First-principles data

PBEsol predicts that a neutral vacant Sr site in hexagonal ordered SrGa₁.₅Al₀.₅ (P6̄m2) (calculated in a cell of 24 atoms) has a DOS within ~0.4 eV of EF of 0.567 states/eV per atom.
r2SCAN-L predicts that SrCaN4 (C2) has a DOS within ~0.4 eV of EF of 0.467 states/eV per atom.
HSE06+D3(BJ) gives substitutional I on the Te site in tetragonal Hf₃Te₂ (I4/mmm) (on 1 of 10 sublattice sites) a DOS within ~0.4 eV of EF of 0.368 states/eV per atom.
HSE03 gives substitutional Pt on the Mo site (site 1 of 2) in trigonal MoN (P31c) (on 1 of 24 sublattice sites) a DOS within ~0.4 eV of EF of 0.282 states/eV per atom.
HSE06 predicts that substitutional In on the Ti site in hexagonal Ti₂GaN (P6₃/mmc) (doped with 25% indium) has a DOS within ~0.4 eV of EF of 0.321 states/eV per atom.
r2SCAN predicts that Zr substituting for Hf (14-fold site) in Hf6NiGa2 (P-62m) (8.33% Zr) (remark: doubtful: the cells may differ in a second way, such as a distortion that only some of them made, so their differences needn't come from the stated change) has a DOS within ~0.4 eV of EF of 0.861 states/eV per atom.
HSE06 gives substitutional Se on the Te site in cubic Nb₃Te (Pm3̄n) (doped with 25% selenium) a DOS within ~0.4 eV of EF of 0.439 states/eV per atom.
WC gives a neutral Cr-on-Fe antisite in Cr2FeGaN (P4/mmm) (30-atom cell) a DOS within ~0.4 eV of EF of 1.018 states/eV per atom, a DOS spin polarization near EF of -5.61 %, a net μ_spin per cell of 24.68 μ_B and a highest spin moment of any atom of 2.427 μ_B.